First-principles data

InLaS2 in R-3m ((0001) plane strained biaxially by +3%) was studied in HSE06 hybrid DFT, where its strain along the (0001) plane normal equals -2.777 %.